DFT results

r2SCAN meta-GGA run on Ca₂MgNi₂(100) [#71], 6.2 Å slab (remark: doubtful) finished: electronic density of states near the Fermi level (within about 0.2 eV) = 0.519 states/eV per atom
MACE-MPA-0 (machine-learned potential) run on CoAsTe [#198] finished: atomic volume = 18.5 Å3/atom